{"compound": "Mg15Cd", "space_group": "#187", "method": "r²SCAN", "density [g/cc]": 2.22, "E_compound − E_competing phases [meV atom⁻¹]": 4, "E_coh per atom [eV/atom]": 1.69, "density of states at the Fermi level [per eV per atom]": 0.34}
{"compound": "Sc2Te", "space_group": "#62", "method": "r2SCAN+rVV10", "density [g/cc]": 5.14, "E_compound − E_competing phases [meV atom⁻¹]": -9, "E_coh per atom [eV/atom]": 4.59, "density of states at the Fermi level [per eV per atom]": 0.79}
{"compound": "BaRh3Ga2", "space_group": "#191", "method": "r²SCAN", "density [g/cc]": 8.85, "E_compound − E_competing phases [meV atom⁻¹]": -46, "E_coh per atom [eV/atom]": 4.67, "density of states at the Fermi level [per eV per atom]": 0.39}
{"compound": "HgBiSb", "space_group": "Cm", "method": "PBEsol", "density [g/cc]": 10.20, "E_compound − E_competing phases [meV atom⁻¹]": 35, "density of states at the Fermi level [per eV per atom]": 0.32}
{"compound": "Ba2SnSe2S2", "space_group": "#40", "method": "r2SCAN+rVV10", "density [g/cc]": 4.66, "E_compound − E_competing phases [meV atom⁻¹]": -11, "E_coh per atom [eV/atom]": 4.44}
{"compound": "MgTiN2", "space_group": "#166", "method": "r²SCAN", "density [g/cc]": 4.26, "E_compound − E_competing phases [meV atom⁻¹]": -119, "E_coh per atom [eV/atom]": 5.56}
{"compound": "InGa2N3", "space_group": "#36", "method": "r²SCAN", "density [g/cc]": 6.50, "E_compound − E_competing phases [meV atom⁻¹]": 12, "E_coh per atom [eV/atom]": 4.20}
{"compound": "gahnite (zinc aluminate)", "lab value": "density = 4.55 g/cm³ (gahnite, specific gravity of mineral)", "method": "r²SCAN", "density [g/cc]": 4.62, "E_compound − E_competing phases [meV atom⁻¹]": -66, "E_coh per atom [eV/atom]": 5.76}
{"compound": "V3SiN", "space_group": "#63", "method": "r²SCAN", "density [g/cc]": 5.76, "E_compound − E_competing phases [meV atom⁻¹]": 31, "E_coh per atom [eV/atom]": 5.60, "density of states at the Fermi level [per eV per atom]": 0.54}
{"compound": "CuScSe2", "space_group": "R3m", "lab value": "CuScSe2 (trigonal, P-3): density = 5.39 g/cm³ (X-ray)", "method": "r²SCAN", "density [g/cc]": 5.19, "E_compound − E_competing phases [meV atom⁻¹]": 15, "E_coh per atom [eV/atom]": 4.52}
{"compound": "Li2AgIn", "space_group": "#216", "method": "r²SCAN", "density [g/cc]": 5.61, "E_compound − E_competing phases [meV atom⁻¹]": -5, "E_coh per atom [eV/atom]": 2.42, "density of states at the Fermi level [per eV per atom]": 0.31}
{"compound": "Bi5Ir2O12", "space_group": "C2/m", "method": "r²SCAN", "density [g/cc]": 9.79, "E_compound − E_competing phases [meV atom⁻¹]": 47, "E_coh per atom [eV/atom]": 4.27, "density of states at the Fermi level [per eV per atom]": 0.24}
{"compound": "ScTi2N", "space_group": "#65", "method": "r2SCAN+rVV10", "density [g/cc]": 4.28, "E_compound − E_competing phases [meV atom⁻¹]": 80, "E_coh per atom [eV/atom]": 5.77, "density of states at the Fermi level [per eV per atom]": 0.87}
{"compound": "Mg2CdTe3", "space_group": "#36", "method": "r²SCAN", "density [g/cc]": 4.39, "E_compound − E_competing phases [meV atom⁻¹]": 3, "E_coh per atom [eV/atom]": 2.78}
{"compound": "LaGaSe2", "space_group": "#6", "method": "r2SCAN+rVV10", "density [g/cc]": 6.19, "E_compound − E_competing phases [meV atom⁻¹]": 28, "E_coh per atom [eV/atom]": 4.78}
{"compound": "CaCu5-type SrCu5", "space_group": "#191", "method": "r²SCAN", "density [g/cc]": 7.17, "E_compound − E_competing phases [meV atom⁻¹]": 0, "E_coh per atom [eV/atom]": 3.59, "density of states at the Fermi level [per eV per atom]": 0.47}